Simulation summary

1. monoclinic Ga2O3, Li dopant on a Ga site, Ga site type: 4 × O at mean 1.84 Å, spin polarization 2 μB at q = 0 and 1 μB at q = -1: HISS (remark: such values missed their lab check) relaxation energy (charge 0, from the geometry of charge -1) 1.36 eV, Huang Rhys factor (charge 0, from the geometry of charge -1) 32, effective phonon energy (charge 0, along the 0/-1 configuration coordinate) 37 meV, relaxation energy (charge -1, from the geometry of charge 0) 1.48 eV, Huang Rhys factor (charge -1, from the geometry of charge 0) 31, effective phonon energy (charge -1, along the 0/-1 configuration coordinate) 43 meV
2. H-free amorphous silicon oxycarbide with 9 at.% C (Si42C10O64 model), reaction Si-C + H2 → Si-H + H-C of one molecule with one Si-C bond, at a 1.92 Å scissile bond chosen as representative, where the attacked silicon has 2 O and 2 C ligands and the leaving carbon binds 4 Si, its other bonds at 100°, 110° and 113° to this one: transition-state theory on r2SCAN+rVV10 (remark: not checked against measurements; the glass is a bond-switching model; other bonds change too; may be several orders of magnitude too high; no tunnelling or back reaction) log10 of the rate constant in s⁻¹ (once the molecule is beside the bond, 25 °C) -12.5, log10 of the rate per bond in s⁻¹ (in equilibrium with the gas at 1 bar, 25 °C) -46.0
3. Ag substituting for Ni at the Σ3 (112)[1-10] symmetric tilt grain boundary in CsCl-type NiAl, 2.49 solute atoms per nm²: LAK + Landauer transport (remark: the same calculation in r2SCAN missed its lab check on pure metals' clean boundaries; may not be converged) specific resistance added to the clean boundary's 0.010 fΩ m², specific resistance 0.316 fΩ m², mean electron reflection probability 24.9 %, Landauer conductance per area 0.7857 ×10¹⁵ S/m²
4. reaction 4 Rh(s) + Si2H6(g) → 2 Rh2Si(s) + 3 H2(g): rev-vdW-DF2 (remark: not checked against measurements) electronic reaction energy -4.72 eV, reaction free energy with each gas at 1 bar (200 °C) -5.75 eV, reaction free energy with each gas at 1 bar (300 °C) -5.93 eV, reaction free energy with each gas at 1 bar (400 °C) -6.13 eV
5. β-Si3N4 (space group P63/m), Ag on Si's site, net spin 4 μB at charge +1 and 3 μB at charge 0: HISS (remark: the spin is unsure; such values missed their lab check) emission width at 0 K (electron capture at charge +1) 0.49 eV
6. amorphous Ta2O5 with 4.7 OH per nm², reaction Mo(CO)6 → Mo(CO)5* + CO, 1.27 nm² cell: ωB97M-V//r2SCAN+rVV10 (remark: not checked against measurements; one patch of a glass that a learned potential made; the slab has a lower form) reaction energy (from the separated reactants to the adsorbed products) -0.30 eV, reaction energy (from the separated reactants to the separated products) 0.01 eV, desorption energy of the gaseous product 0.31 eV
7. a-InGaZnO (In:Ga:Zn = 1:2:1), In atom (bonded to 4 O and 1 H; to 6 O without the defect; 1.81 Å from the defect) at an O vacancy holding one H (charge -1; as H on metal; the missing O was bonded to 1 In, 1 Ga and 1 Zn; nearest metals In at 2.0 Å, Zn at 2.1 Å, Ga at 2.6 Å, Ga at 3.2 Å and Zn at 3.5 Å): DFT-r2SCAN (remark: such values missed their lab check, which had only other elements; a learned potential made the glass; metals trap two of the electrons, and in HSE06 such forms are almost never as stable as charge +1; includes a lasting rearrangement of the glass) quadrupole coupling C_Q of ¹¹⁵In 213 MHz, field-gradient asymmetry η 0.30
8. amorphous HfO2 with 6.7 OH/nm², reaction OH* + Hthd → thd* + H2O (Hthd = 2,2,6,6-tetramethyl-3,5-heptanedione (enol)), 2.39 nm² of surface per supercell: ωB97M-V//r2SCAN+rVV10 (remark: not checked against measurements; one patch of a glass that a learned potential made) reaction energy (from the separated reactants to the adsorbed products) -1.61 eV
9. the gas-phase dissociative electron attachment e⁻ + SiF3(OPh) → SiF2(OPh) + F⁻: ωB97M-V//ωB97X-D3(BJ) (remark: not checked against measurements) thermochemical threshold energy at 0 K 3.70 eV
10. reaction Ru(acac)2(CO)2(g) + 3/2 CH3OH(g) → Ru(s) + Hacac(g) + 3 CH3CHO(g) + 5/2 CO(g), Hacac: acetylacetone (enol), acac: acetylacetonate: ωB97M(2) with measured sublimation enthalpies (remark: the same calculation in ωB97M-V missed its lab check) reaction enthalpy at 298 K 2.77 eV
11. CH3CH(CH3)NCHCNCH(CH3)CH3 on the Co/Si-terminated (100) surface of CoSi: rev-vdW-DF2 net Bader charge on the adsorbate -1.38 e, work function change on adsorption (one adsorbate per 1.56 nm²) -0.93 eV, highest harmonic wavenumber of the adsorbate 3073 cm-1
12. low-density non-crystalline InGaZnO4 (mass density 5.53 g/cm³), O atom (bonded to 1 In, 1 Ga and 1 Zn; 2.44 Å from the defect) at an O vacancy holding one H (charge -1; as H on metal; the missing O was bonded to 1 In and 2 Ga; nearest metals Ga at 1.6 Å, In at 2.3 Å, Ga at 2.6 Å, Zn at 3.5 Å and Ga at 3.5 Å): DFT-r2SCAN (remark: not checked against measurements; a learned potential made the glass; metals trap two of the electrons, and in HSE06 such forms are almost never as stable as charge +1; includes a lasting rearrangement of the glass; without the cell's charged background, about 0.2 eV higher per unit of positive charge; with the core hole its sign may differ) initial-state O 1s binding-energy shift (relative to its element's mean in the defect-free film) -0.31 eV, initial-state O 1s binding-energy shift (relative to the same atom without the defect) 0.18 eV